With r²SCAN+rVV10, we obtain for KLiY2Se4 in Cmcm a minimum Li–Se interatomic distance of 2.46 angstrom, a minimum Y–Se interatomic distance of 2.84 angstrom and a minimum K–Se interatomic distance of 3.22 angstrom.

Calculations on CoMnMo in Imma, No. 74 with r²SCAN yield an incompressibility of 217 GPa.

With r²SCAN, we obtain for AsO3Sr in Cm, No. 8 an average Bader volume per Sr atom of 18.1 Å^3, an average Bader volume per As atom of 13.6 Å^3 and an average Bader volume per O atom of 16.7 Å^3.

With r²SCAN+U, we obtain for Li2NpO3 in Cmmm, No. 65 a V/N of 12.6 A^3/atom.

With r²SCAN+rVV10, we obtain for AgCl8Mg2Rb3 in P-3m1, No. 164 a minimum Mg–Cl interatomic distance of 2.27 angstrom, a minimum Ag–Cl interatomic distance of 2.70 angstrom and a minimum Rb–Cl interatomic distance of 3.10 angstrom.

With r²SCAN+U, we obtain for MnScInF6 in P312 an electron effective mass of 0.69 m_e.

With r²SCAN, we obtain for Au3Ga4GeSr2 in P-4m2, No. 115 a DOS at EF of 0.41 per eV per atom.

Calculations on BIrLaRh2 in P4/mmm, No. 123 with r²SCAN yield an average Bader charge of La of 1.53 e, an average Bader charge of Rh of -0.36 e, an average Bader charge of Ir of -0.72 e and an average Bader charge of B of -0.09 e.

Calculations on Fe3PtTi4 in P4/mmm, No. 123 with r²SCAN yield a reflectance at 450 nm of 45 %, a reflectance at 550 nm of 50 %, a reflectance at 633 nm of 53 % and a reflectance at 650 nm of 54 %.

Calculations on GePdPt2 in Fmmm, No. 69 with r²SCAN yield an average Bader charge of Pt of -0.38 e, an average Bader charge of Pd of -0.04 e and an average Bader charge of Ge of 0.79 e.

With r²SCAN+rVV10, we obtain for CsLiB2Br8 in R-3 a per-atom electron population of the occupied Cs(5p) states of 6.0, a normalized first moment of the occupied Cs 5p projected density of states about the VBM of -6.34 eV, a per-atom electron population of the occupied B(2p) states of 2.2, a per-atom electron population of the occupied Br(4p) states of 5.3 and a normalized first moment of the occupied Br 4p projected density of states about the VBM of -1.56 eV.

Calculations on BrHPaS in R3m, No. 160 with r²SCAN+rVV10 yield a calculated bandgap of 0.00 eV.

Calculations on PuPt2 in Fd-3m with r²SCAN yield a plasma energy of 3.33 eV, an RMS Fermi velocity of 3.00 ×10⁵ m/s, a product of resistivity and mean free path of 16.5 ×10⁻¹⁶ Ω m² and a transport spin polarization of -21 %.

With r²SCAN+rVV10, we obtain for B2Br8RbTl in R-3, No. 148 an E_above_hull of 6 meV atom⁻¹, an atomisation energy per atom of 3.19 eV/atom, a mass density of 4.33 g/cc and a formation energy with SOC of -0.869 eV/atom.

With r²SCAN, we obtain for BaN4Ta2 in Cc, No. 9 a Vzz at the Ba nucleus of -12.3 ×10²¹ V/m², a Ba quadrupolar asymmetry parameter ηQ of 0.64, an abs(CQ) for Ba of 70.0 MHz and a maximum barium nuclear quadrupole resonance (NQR) frequency of 37.3 MHz.

Calculations on Li4O6TeZn in C2, No. 5 with r²SCAN yield a m*_DOS (electrons) of 0.58 m_e, a conduction band effective density of states Nc at room temperature of 1.1e+19 cm^-3, a splitting between the lowest and second-lowest conduction bands of 3.34 eV, a hole effective mass mp* of 2.9 m_e, a m*_DOS,h of 5.9 m_e and a valence-band effective DOS at room temperature of 3.6e+20 cm^-3.

With r²SCAN, we obtain for BeNa2O2 in P2_1/c, No. 14 an average Bader volume per Na atom of 8.9 Å^3, an average Bader volume per Be atom of 1.5 Å^3 and an average Bader volume per O atom of 19.4 Å^3.

With r²SCAN+rVV10, we obtain for SSb2Sc2Sr2 in I4/mmm, No. 139 an imaginary part of the interband dielectric function at 3 eV of 8.9 and an imaginary part of the interband dielectric function at 5 eV of 6.2.

With r²SCAN, we obtain for H6IrLiMn in F-43m, No. 216 an abs(m_spin) on Mn (SOC) of 4.25 μ_B.

With r²SCAN, we obtain for Mn3Pd4Ga in I4/mmm a minimum Mn–Pd interatomic distance of 2.68 angstrom and a minimum Pd–Ga interatomic distance of 2.68 angstrom.

With r²SCAN, we obtain for Mg2N4ScU in P2/m, No. 10 a Vzz at the Sc nucleus of -2.16 ×10²¹ V/m², a Sc quadrupolar asymmetry parameter ηQ of 0.69, an abs(CQ) for Sc of 11.5 MHz and a maximum scandium nuclear quadrupole resonance (NQR) frequency of 2.34 MHz.

With r²SCAN, we obtain for PtRhZr in P6_3/mmc, No. 194 an ε′(633 nm) of 13 and an absorptive part ε2 of the complex permittivity for 633 nm light of 30.

Calculations on CuPt-ordered InGaP2 in R3m with r²SCAN yield a bandgap pressure coefficient αP of 65.5 meV/GPa, a calculated band gap volume deformation potential of -4.94 eV, a calculated dE_g^dir/d ln V of -4.94 eV and a bulk modulus (K) of 75.4 GPa. As measured, Ga0.5In0.5P (alloy, F-43m) has a pressure slope of the gap of 88 meV/GPa.

Calculations on CuGe5La8 in I-4, No. 82 with r²SCAN yield a net magnetization of 0.00 μB per atom.

With r²SCAN, we obtain for F5K2Sc in C2/m, No. 12 an electron effective mass me* along the b direction of 2.1 m_e and an electron m* at 23° relative to the a–b plane normal of 23 m_e.

Calculations on Rh4Ti5W in P4/mmm, No. 123 with r²SCAN yield a reflectance at 450 nm of 46 %, a reflectance at 550 nm of 50 %, a reflectance at 633 nm of 53 % and a reflectance at 650 nm of 54 %.

With r²SCAN, we obtain for SnV2 in I4/mmm, No. 139 a bandgap pressure coefficient αP of -21.8 meV/GPa, a calculated band gap volume deformation potential of 2.49 eV, a calculated dE_g^dir/d ln V of 2.37 eV, a normalized volume derivative of the magnetic moment, (V/M)(dM/dV) of 1.91 and a bulk modulus (K) of 114 GPa.

With r²SCAN, we obtain for CrO8Sc2Te in Cmmm, No. 65 a mean combined spin moment of each Cr atom and the polarization it induces of 2 μ_B.

Calculations on Hf3GaC in Cmcm with r²SCAN yield a ρλ along the worst axis of 28.0 ×10⁻¹⁶ Ω m².

With r²SCAN, we obtain for F12LiRb2Rh3 in R-3m, No. 166 a per-atom electron population of the occupied Rb(4p) states of 6.0, a normalized first moment of the occupied Rb 4p projected density of states about the VBM of -9.45 eV, a per-atom electron population of the occupied Rh(4d) states of 7.1, a normalized first moment of the occupied Rh 4d projected density of states about the VBM of -2.04 eV, a per-atom electron population of the occupied F(2p) states of 5.6 and a normalized first moment of the occupied F 2p projected density of states about the VBM of -4.35 eV.

With r²SCAN, we obtain for NiRh4Ru in Pmmm, No. 47 a net magnetization of 0.00 μB per atom.

With r²SCAN, we obtain for BIrRh2Zr in P4/mmm, No. 123 an average Bader volume per Zr atom of 12.7 Å^3, an average Bader volume per Rh atom of 16.4 Å^3, an average Bader volume per Ir atom of 18.9 Å^3 and an average Bader volume per B atom of 5.8 Å^3.